At the DFT (PBEsol) level, Bi3AgO6 [P2/m] shows a formation energy of -0.96 eV per atom.
At the DFT (PBEsol) level, Sn2AlCuO6 [R3] shows a formation energy of -1.71 eV per atom.
According to DFT (LDA), Sn3La6O2 [I4/mmm] (remark: doubtful: it includes the strain energy of another functional's geometry) has a formation energy of -1.63 eV per atom.
According to MACE-MPA-0 (machine-learned potential), PbZrO4 [I4_1md] has a formation energy of -2.19 eV per atom.
At the r2SCAN+D3(BJ)-ATM level, SrS3 [Pc] (remark: doubtful: it includes the strain energy of another functional's geometry) shows a formation energy of -1.31 eV per atom.
At the PET-MAD-S 1.6 (machine-learned potential) level, disodium cyanamide [C2/m] shows a formation energy of -0.62 eV per atom.
In the lab, MnSn2 (tetragonal, I4/mcm) shows a formation enthalpy of -27.4 kJ/mol, or -0.0947 eV/atom (298 K). According to DFT (r2SCAN), MnSn2 [P4/mmm] (remark: not the ground state) has a formation energy of 0.11 eV per atom.
According to hybrid DFT (HSE06), Ca3GeO5 [P-43m] has a formation energy of -2.64 eV per atom.
According to DFT (PBEsol), Sr3SSe2 [Immm] has a formation energy of -2.12 eV per atom.
At the MACE-MPA-0 (machine-learned potential) level, La2LuO3 [P-3m1] shows a formation energy of -3.00 eV per atom.
According to DFT (r2SCAN), InSc2ZnN [P4/mmm] has a formation energy of -0.85 eV per atom.
At the WC level, La3MgN [P4/mmm] shows a formation energy of -0.62 eV per atom.
According to PET-OMat-S (machine-learned potential), PtAgAs [F-43m] has a formation energy of 0.02 eV per atom.
At the SevenNet-l3i5+D3(BJ) (machine-learned potential) level, SnGa2CdO6 [P-3m1] shows a formation energy of -1.58 eV per atom.
At the DFT (PBEsol) level, Sn3BaTe4 [Cmmm] shows a formation energy of -0.61 eV per atom.
At the DFT (PBEsol) level, SnZrBa2O6 [Fm-3m] shows a formation energy of -2.88 eV per atom.
At the DFT (LDA) level, Cu2AgPd3 [P4/mmm] shows a formation energy of -0.07 eV per atom.
According to DFT (r2SCAN), In2LaGe2 [P-3m1] has a formation energy of -0.46 eV per atom.
At the hybrid DFT (HSE06) level, Al4InN3As2 [R3m] shows a formation energy of -0.50 eV per atom.
According to DFT (LDA), antiperovskite InMn3N [Pm-3m] has a formation energy of -0.32 eV per atom.
According to DFT (PBEsol), Al3NiPtCu [P4mm] has a formation energy of -0.62 eV per atom.
At the DFT (r2SCAN) level, Hf4Se7S [Cm] (remark: doubtful: it includes the strain energy of another functional's geometry) shows a formation energy of -1.58 eV per atom.
According to DFT (PBEsol), CaLa2AuAl3Ge2 [Amm2] has a formation energy of -0.70 eV per atom.
At the r2SCAN+D3(BJ) level, zinc hexafluorostannate [P312] shows a formation energy of -2.69 eV per atom.
Experimentally, KNO2 (orthorhombic) has a formation enthalpy of -369.82 kJ/mol, or -0.95823 eV/atom (298.15 K). At the DFT (PBEsol) level, potassium nitrite [Imm2] shows a formation energy of -1.02 eV per atom.
According to DFT (PBEsol), Ba2ZnO3 [C2/c] has a formation energy of -2.30 eV per atom.
At the DFT (LDA) level, LuCaS2 [R-3m] shows a formation energy of -2.23 eV per atom.
At the hybrid DFT (HSE06) level, germanium ditelluride [P6_3mc] (remark: doubtful: it includes the strain energy of another functional's geometry) shows a formation energy of 0.11 eV per atom.
According to r2SCAN+rVV10, HgCu2GeS2Te2 [Fmm2] (remark: doubtful: it includes the strain energy of another functional's geometry) has a formation energy of -0.23 eV per atom.
At the DFT (LDA) level, RbAsCl3F [P1] (remark: doubtful: it includes the strain energy of another functional's geometry) shows a formation energy of -1.58 eV per atom.
At the DFT (PBEsol) level, Au2AgGa2 [P-3m1] shows a formation energy of -0.16 eV per atom.
According to SevenNet-l3i5 (machine-learned potential), Ni2ZrMg [P4/mmm] has a formation energy of -0.29 eV per atom.